DFT results

Compound  Space group  Functional  Colour CIELAB (L*)  Colour CIELAB (a*)  Colour CIELAB (b*)  Colour CIELAB (C*)
Sr2Pd3Bi  R-3m  r2SCAN  81  -2  7  7